{"formula": "amorphous InGaZnO4 (cooled at 3 K/ps)", "case": "O atom (bonded to 1 In, 1 Ga and 2 Zn; 3.35 Å from the defect) at interstitial H (charge -1; as a hydroxyl; nearest metals Ga at 2.4 Å, Ga at 2.5 Å, Zn at 2.5 Å, Ga at 2.6 Å and In at 2.7 Å)", "xc": "HSE06 on r2SCAN geometries", "remark": "such values missed their lab check; a learned potential made the glass; metals trap two of the electrons, and in HSE06 such forms are almost never as stable as charge +1; includes a lasting rearrangement of the glass; the sign means little, as η is near 1", "quadrupole coupling C_Q of ¹⁷O [MHz]": -2.33}